First-principles data

At the DFT-r2SCAN level, amorphous Ti0.59Si0.41O2 (remark: a learned potential made the glass) shows a static dielectric constant of 11.235.

According to r²SCAN+rVV10, amorphous Sr0.37Al0.33Si0.3O1.465 (remark: a learned potential made the glass) has a harmonic heat capacity (100 K) of 0.248 J/(g K), a harmonic heat capacity (150 K) of 0.361 J/(g K), a harmonic heat capacity (200 K) of 0.449 J/(g K), a harmonic heat capacity (250 K) of 0.520 J/(g K), a harmonic heat capacity (300 K) of 0.577 J/(g K) and a harmonic heat capacity (400 K) of 0.658 J/(g K).